compound & space group & system & functional & remark & result \\
\hline
Hf10MoWCu4 & Cmmm & - & GGA-PBEsol & - & formation enthalpy 0.0 eV per atom \\
Ga$_2$PdY & #63 & - & HSE06 & - & calculated E$_g$ 0.0 eV \\
Ni$_3$Zn$_2$Zr & #164 & - & WC & - & density of states within about 0.4 eV of the Fermi energy 0.642 states/eV per atom \\
Cr$_4$Ni & #69 & - & GGA-PBEsol & - & density of states within about 0.2 eV of the Fermi energy 0.872 states/eV per atom \\
RhPdCu6 & P4/mmm & neutral Cu vacancy (next to 8 Cu and 4 Pd), 32-atom cell, from the pure elements & GGA-PBEsol & - & formation energy E$_f$ 1.3 eV \\
Al2AsSb & Cm & Sn substituting for Sb (site 1 of 3), 1 in 8 & HSEsol & - & density of states within about 0.4 eV of the Fermi energy 0.268 states/eV per atom \\
Ba$_4$CuPdZn$_2$ & #187 & (11$\bar{2}$0)-oriented surface, 11.2 Å thin film & r²SCAN+rVV10 & - & workfunction 2.6 eV \\
PtRhW & #107 & - & r²SCAN+rVV10 & doubtful: it includes the strain energy of another functional's geometry & formation enthalpy -0.2 eV per atom \\